Q: What does hybrid DFT (HSE06) give for manganese incorporated on the indium sublattice in cubic InAl₃P₄ (space group P4̄3m) (atomically ordered alloy) (remark: this method missed its lab check on levels)?
A: The emission FWHM at room temperature for electron capture in charge state 0 is 0.29 eV.